compound	space group	case	method	remark	electron affinity (EA) [eV]	experiment
anti-CdCl2-type Cs2O (11-20) surface	-	14.4 Å thick	TPSS	-	1.07	Cs2O (R-3m): electron affinity 0.6 eV (approximate)
hexagonal-diamond Ge (11-20) surface	-	hydrogen-terminated film, 8.0 Å thick	GGA-PBEsol	-	3.26	-
SnPtS2Se2	C2/m	sheet, 2 layers	optB86b-vdW	-	5.12	-
CuI	P4/nmm	sheet, 5 layers	r2SCAN+D3(BJ)	-	2.63	CuI (F-43m): electron affinity 3 eV
trigonal ordered Mg0.5Zn0.5Te (11-20) surface	P3m1	8.8 Å thick	GGA-PBEsol	-	3.38	-
rhombohedral ordered Cd0.5Hg0.5S0.5Te0.5 (11-20) surface	R3m	8.7 Å thick	GGA-PBEsol	-	4.45	-
trigonal HfSSe	P3m1	ultrathin sheet, 1 ML	DFT-LDA	-	5.28	-
LiI	-	(110)-cut slab, thickness of about 11 Å, with substitution of the outermost I by Br	HSE06@PBE	-	1.80	-
cubic ZrNF (110) surface	F-43m	7.3 Å thick	HSE	-	1.52	-
InS	P63/mmc	sheet, 4 layers	HSE06@PBE	-	4.59	-
monoclinic LiPS3 (110) surface	C2/m	22.5 Å thick	PBE0@PBE	-	3.72	-
wurtzite ZnTe (11-20) surface	P63mc	8.5 Å thick	PBE+D3(BJ)	-	2.77	ZnTe (F-43m): electron affinity 3.5 eV (300 K)
LiGaTe2	-	(11-20)-cut slab, with a thickness of about 11 Å, orientation given in the ordered crystal's own axes	vdW-DF-C09	-	4.43	-
cubic AlN (001) surface	Fm-3m	10.1 Å thick	r²SCAN	-	1.11	AlN (P63mc): electron affinity 1.9 eV
chalcopyrite CuInS2 (110) surface	I-42d	7.9 Å thick	r²SCAN	-	4.34	CuInS2 (chalcopyrite, I-42d): electron affinity 4.04 eV
AgSbBr4	P2/m	sheet, 1 layer	PBE+D3(BJ)	-	4.56	-
Li2AgCl3	Immm	(010) surface, 13.1 Å film	r²SCAN	-	2.33	-
monoclinic SnSi2 (100) surface	C2/m	hydrogen-terminated film, 18.5 Å thick	GGA-PBE	-	3.94	-
orthorhombic Ca2PbO4 (010) surface	Pbam	9.7 Å thick	r²SCAN	-	3.26	-
ordered Sn0.5Ge0.5S2	-	ultrathin sheet	PBE+D3(BJ)	-	5.33	-
orthorhombic ordered W0.5Mo0.5Te2	Pmmn	ultrathin sheet, 1 ML	DFT-LDA	-	3.92	-
rhombohedral InGaO3 (0001) surface	R-3	14.1 Å thick	PBE+D3(BJ)	-	4.48	-
cubic Sr2HfSiO6 (110) surface	Fm-3m	5.5 Å thick	r2SCAN+D3(BJ)	-	2.84	-
monoclinic ordered Sn0.375Ge0.625S0.375Se0.625	Pm	ultrathin sheet, 1 ML	DFT-LDA	doubtful	4.18	-